DFT results

According to r2SCAN with spin–orbit coupling, LaMg2Cu9 in P63/mmc (r2SCAN structure) has a ρ₀λ product along a (constant mean free path approximation) of 22.0 ×10⁻¹⁶ Ω m², a ρλ along the c axis at constant λ of 11.7 ×10⁻¹⁶ Ω m² and a resistivity-mean free path product ρλ in the constant-λ approximation (from the orientationally averaged conductivity) of 17.0 ×10⁻¹⁶ Ω m². According to DFT-HSE06, tetragonal La₃V₂N₆ in I4/mmm (r2SCAN structure) has a ρ₀λ product along a (constant mean free path approximation) of 23.6 ×10⁻¹⁶ Ω m², a ρλ along the c axis at constant λ of 982 ×10⁻¹⁶ Ω m² and a resistivity-mean free path product ρλ in the constant-λ approximation (from the orientationally averaged conductivity) of 35.0 ×10⁻¹⁶ Ω m². According to r2SCAN with spin–orbit coupling, Pt3Al in P4/mbm (r2SCAN structure) has a ρ₀λ product along a (constant mean free path approximation) of 14.3 ×10⁻¹⁶ Ω m², a ρλ along the c axis at constant λ of 21.4 ×10⁻¹⁶ Ω m² and a resistivity-mean free path product ρλ in the constant-λ approximation (from the orientationally averaged conductivity) of 16.1 ×10⁻¹⁶ Ω m². According to r2SCAN with spin–orbit coupling, orthorhombic Pt₅Al₃ in Pbam (r2SCAN structure, axes c < a < b) has a ρ₀λ product along a (constant mean free path approximation) of 27.3 ×10⁻¹⁶ Ω m², a (ρ₀λ)_b, constant mean free path of 16.0 ×10⁻¹⁶ Ω m², a ρλ along the c axis at constant λ of 22.4 ×10⁻¹⁶ Ω m² and a resistivity-mean free path product ρλ in the constant-λ approximation (from the orientationally averaged conductivity) of 20.9 ×10⁻¹⁶ Ω m². At the DFT-r2SCAN level, orthorhombic LiBaGe₂ in Pnma (r2SCAN structure, axes b < a < c) shows a ρ₀λ product along a (constant mean free path approximation) of 24.0 ×10⁻¹⁶ Ω m², a (ρ₀λ)_b, constant mean free path of 30.5 ×10⁻¹⁶ Ω m², a ρλ along the c axis at constant λ of 352 ×10⁻¹⁶ Ω m² and a resistivity-mean free path product ρλ in the constant-λ approximation (from the orientationally averaged conductivity) of 38.8 ×10⁻¹⁶ Ω m². According to LAK, LaPt4In in F-43m (r2SCAN structure) has a ρ₀λ product (constant mean free path approximation) of 20.7 ×10⁻¹⁶ Ω m². At the DFT-HSE06 level, Pt5TlAs in P4/mmm (r2SCAN structure) shows a ρ₀λ product along a (constant mean free path approximation) of 55.9 ×10⁻¹⁶ Ω m², a ρλ along the c axis at constant λ of 34.4 ×10⁻¹⁶ Ω m² and a resistivity-mean free path product ρλ in the constant-λ approximation (from the orientationally averaged conductivity) of 46.3 ×10⁻¹⁶ Ω m². According to LAK, tetragonal Al₄Ca in I4/mmm (remark: not checked against measurements) has a ρ₀λ product along a (constant mean free path approximation) of 15.8 ×10⁻¹⁶ Ω m², a ρλ along the c axis at constant λ of 38.2 ×10⁻¹⁶ Ω m² and a directionally averaged resistivity–mean free path product, constant-λ approximation of 19.7 ×10⁻¹⁶ Ω m². At the DFT-HSE06 level, trigonal HfCu₂P₂ in P-3m1 (r2SCAN structure) shows a ρ₀λ product along a (constant mean free path approximation) of 66.9 ×10⁻¹⁶ Ω m², a ρλ along the c axis at constant λ of 44.8 ×10⁻¹⁶ Ω m² and a resistivity-mean free path product ρλ in the constant-λ approximation (from the orientationally averaged conductivity) of 57.4 ×10⁻¹⁶ Ω m². At the DFT-PBEsol level, tetragonal dinickel boride in I4/mcm (remark: not checked against measurements) shows a ρ₀λ product along a (constant mean free path approximation) of 9.18 ×10⁻¹⁶ Ω m², a ρλ along the c axis at constant λ of 5.84 ×10⁻¹⁶ Ω m² and a directionally averaged resistivity–mean free path product, constant-λ approximation of 7.71 ×10⁻¹⁶ Ω m². According to LAK, AlB2-type vanadium diboride (r2SCAN structure) has a ρ₀λ product along a (constant mean free path approximation) of 7.87 ×10⁻¹⁶ Ω m², a ρλ along the c axis at constant λ of 6.11 ×10⁻¹⁶ Ω m² and a resistivity-mean free path product ρλ in the constant-λ approximation (from the orientationally averaged conductivity) of 7.18 ×10⁻¹⁶ Ω m². At the DFT-HSE06 level, rock-salt zirconium mononitride in Fm-3m (r2SCAN structure) shows a ρ₀λ product (constant mean free path approximation) of 6.73 ×10⁻¹⁶ Ω m².